DFT results

Au<sub>i</sub> in hexagonal gallium mononitride (charge 0, spin 1/2, about C1 symmetry, nucleus: N with 4 Ga at 1.93 to 1.98 Å, 3.08 Å from the atom with the most spin) was studied in DFT-HSE06 (remark: the sign means little, as η is near 1), where its ¹⁴N nuclear quadrupole coupling constant equals -0.46 MHz and its asymmetry parameter η equals 0.90.

the vapor-phase conversion of TaH<sub>3</sub>F<sub>2</sub> and AlH<sub>3</sub> into TaH<sub>4</sub>F and AlH<sub>2</sub>F by exchange of ligands was studied in collision-limit rate theory on ωB97M-V//ωB97X-D3(BJ) (remark: not checked against measurements; no saddle was found, and the real rate may be far lower; the pair may be trapped as a complex), where its base-10 logarithm of an upper bound on the probability of reaction per collision (100 °C, high-pressure limit) equals -4.6, its base-10 logarithm of an upper bound on the probability of reaction per collision (200 °C, high-pressure limit) equals -3.3, its base-10 logarithm of an upper bound on the probability of reaction per collision (300 °C, high-pressure limit) equals -2.5 and its base-10 logarithm of an upper bound on the probability of reaction per collision (400 °C, high-pressure limit) equals -1.9.

Within rev-vdW-DF2, niobium incorporated at one Si lattice site 2.7 Å beneath the IrSi(011) surface (Si-terminated) (axes chosen so that b < a < c) (remark: this method missed its lab check on pure metals; a whole plane shifted sideways, so it may depend on the slab's size; reference state: a whole plane shifted sideways, so it may depend on the slab's size) is found to have a segregation energy E<sub>seg</sub> with respect to the same type of site at a depth of 4.5 Å (negative if this site is favoured) of -0.34 eV.

4-atom Mn cluster on the Al(111) surface (lowest total energy among the structures sampled, no cluster-surface reaction) was studied in r2SCAN+rVV10 (remark: this method missed its lab check), where its −E<sub>form</sub> per atom of the adsorbed cluster, relative to isolated adatoms (positive = stable) equals 0.49 eV, its energy required to detach a single atom from the cluster onto the bare surface as an isolated adatom equals 0.67 eV and its cohesive energy per atom of the adsorbed cluster, including its bonding to the surface, vs. free atoms (positive = bound) equals 2.63 eV.

the TiN/o-Hf<sub>0.5</sub>Zr<sub>0.5</sub>O<sub>2</sub>/TiN stack in short circuit ((001)-oriented Pca2_1 film, Ti-terminated (111) electrodes) (8 cation planes thick, ordered alloy, rock-salt TiN strained to fit the film, abrupt single-domain model, polarization counted from cubic fluorite, with W in place of all the outermost cations and 1 O added for each outermost cation at its top interface, polarized away from the top interface, at the interface that the polarization points toward) was studied in r2SCAN+rVV10 (remark: not checked against measurements; the film became distorted at an interface; the film reconstructed here), where its areal density of contacts between oxygen in the film and titanium in the electrode equals 22.7 per nm², its length of the shortest contact between oxygen in the film and titanium in the electrode equals 2.08 Å, its mean contact distance d(O_film–Ti_electrode) equals 2.18 Å, its areal density of contacts between hafnium in the film and titanium in the electrode equals 12.6 per nm², its length of the shortest contact between hafnium in the film and titanium in the electrode equals 2.87 Å and its mean contact distance d(Hf_film–Ti_electrode) equals 3.28 Å.

Within r2SCAN+rVV10, a C atom (bonded to 3 H and C; one of 10 alike) of intact adsorbed Sr(C5Me5)2 on α-cristobalite SiO<sub>2</sub>(101) slab with single (Q3) silanols at a coverage of 4.9 nm⁻² (areal coverage of 0.61 per square nanometer) (remark: at best metastable, as a reacted form is lower) is found to have a carbon–hydrogen bond length of 1.09 Å, a C–C bond length of 1.49 Å and a vertical distance above the highest heavy atom of the adsorbate-free surface of 0.7 Å.

Within ωB97X-D3(BJ), the gas-phase protonolysis TS for WClF<sub>5</sub> + HCl → WCl<sub>2</sub>F<sub>4</sub> + HF (singlet reaction channel) is found to have a modulus of the imaginary frequency ω‡ of 501 cm^-1 and a total Hirshfeld charge of the reactant 1 fragment of -0.04 e.

the gas-phase protolysis Nb(N(CH3)2)5 + H2O2 → Nb(N(CH3)2)4(OOH) + HN(CH3)2 was studied in PBE0-D3(BJ)//ωB97X-D3(BJ) (remark: the same calculation in ωB97M-V missed its lab check on activation energies; part of the path wasn't followed, so the barrier may be higher), where its activation enthalpy at 298 K relative to the separated reactants on the singlet surface equals -30.9 kJ/mol.

Within r2SCAN+rVV10, an antiparallel bilayer of GaSe-type GaTe midway between AbbA BaaB and AbbA CbbC stacking (stacking listed bottom to top, anions in uppercase) (remark: not checked against measurements) is found to have an E − E(AbbA BaaB) of 18.23 meV per unit cell and a vertical separation between the closest atomic planes of neighboring layers of 3.694 Å.

Within PBEsol + Landauer transport, the Ta-containing Σ = 17 (530)[001] symmetrical tilt boundary in BCC Mo (on Mo sites, solute coverage 1.15 atoms/nm²) (remark: the same calculation in r2SCAN missed its lab check on pure metals' clean boundaries; may not be converged) is found to have an excess specific resistance relative to the clean boundary of 0.017 fΩ m², an area-normalized resistance of 0.828 fΩ m², an average electron reflection coefficient of 50.6 % and a G/A (Landauer) of 0.6111 ×10¹⁵ S/m².

Within DFT-r2SCAN, an O atom (bonded to 4 In; 3.39 Å from the defect) at an O vacancy (charge +2; the missing O was bonded to 3 In and 1 Zn; nearest metals Zn at 2.1 Å, In at 2.4 Å, In at 2.5 Å, In at 2.6 Å and In at 3.1 Å) in amorphous In-Zn oxide (In:Zn = 5:1) (remark: such values missed their lab check; a learned potential made the glass) is found to have a ¹⁷O C_Q of 3.15 MHz and an electric field gradient asymmetry parameter of 0.21.

Within rev-vdW-DF2//r2SCAN+rVV10, the etch step (*Ge)GeI3 + H(g) → *Ge• + GeHI3(g) (H• breaking the last Ge-Ge back bond) on Ge(111) with a monolayer of H (one on each outermost Ge atom) (1.25 nm² slab model) (remark: not checked against measurements; other bonds change too) is found to have an E<sub>rxn</sub> (non-interacting products minus non-interacting reactants) of -0.60 eV, a ΔE (separated reactants → adsorbed products) of -1.12 eV and an E<sub>des</sub> of the gaseous product of 0.52 eV.

an O vacancy near the interface of amorphous Al2O3 on ZnO(11-20) (5.3 Å into the amorphous Al2O3 from interface 2, at a site bonded to 3 Al, Fermi level at the VBM of ZnO, against O2 molecules) was studied in DFT-HSE06 (remark: one site in one model; not checked against measurements), where its formation energy of the defect with charge q = +1 equals 3.51 eV and its formation energy of the defect with charge q = 0 equals 6.01 eV.

Within PBEsol on rescaled r2SCAN geometries, a freestanding (101) thin film (t = 1.32 nm) of tetragonal diplatinum silicide in I4/mmm, tetragonal (12 atomic layers thick, Pt surface and Si subsurface layers on each side, 0.82 Å apart before relaxation) (remark: this method missed its lab check on elements' work functions) is found to have an electron work function of 4.96 eV.

Within DFT-r2SCAN, Cu in solid solution in trigonal Ni<sub>2</sub>Al<sub>3</sub> in P-3m1, trigonal (rich limits from the elemental reference phases or the onset of spontaneous vacancy formation, neglecting secondary compound phases) (remark: this method missed its lab check; this route is in doubt) is found to have an equilibrium E<sub>a</sub> for Al-vacancy-assisted diffusion from the ground-state site, Ni-rich of 3.20 eV and an activation energy for Al-vacancy-mediated diffusion at equilibrium under Al-rich conditions, referenced to the most stable site of 6.50 eV.

An ordered monolayer of the phosphonic acid C6H2F5O3P (R-PO(OH)2 → RPO3H* + H*, R = pentafluorophenyl, H* on a surface anion) on clean α-Al<sub>2</sub>O<sub>3</sub>(0001) surface (2.04 × 10¹⁴ molecules/cm², 2 per cell) was studied in rev-vdW-DF2 (remark: protons moved, so the layer isn't quite the equation's product; includes a rearrangement of the surface), where its average number of molecule–surface bonds equals 3 per molecule and its average O–Al bond length (molecule–surface) equals 1.84 Å.